Computed values

Within BEEF-vdW, tetragonal RuTa2B2 (space group #127) (compare: unasked) is found to have an E_f (BEEF-vdW) of -0.676 eV/atom and a BEEF-vdW ensemble standard deviation of the formation energy of 0.099 eV/atom. Within BEEF-vdW, trigonal SrBaNH (space group #156) (compare: mixture) is found to have an E_f (BEEF-vdW) of -0.567 eV/atom, a BEEF-vdW ensemble standard deviation of the formation energy of 0.216 eV/atom, a spread in the energy relative to the mixture of competing phases of 6 meV/atom and an ensemble probability of stability against decomposition into its competing phases of 0.0 %. Within BEEF-vdW, RbCaH3 (space group Pm-3m) (compare: mixture) is found to have an E_f (BEEF-vdW) of -0.438 eV/atom, a BEEF-vdW ensemble standard deviation of the formation energy of 0.149 eV/atom, a spread in the energy relative to the mixture of competing phases of 17 meV/atom and an ensemble probability of stability against decomposition into its competing phases of 63 %. Within BEEF-vdW, hexagonal Ag3Pd2Sr (space group #191) (compare: mixture) is found to have an E_f (BEEF-vdW) of -0.345 eV/atom, a BEEF-vdW ensemble standard deviation of the formation energy of 0.088 eV/atom, a spread in the energy relative to the mixture of competing phases of 27 meV/atom and an ensemble probability of stability against decomposition into its competing phases of 61 %.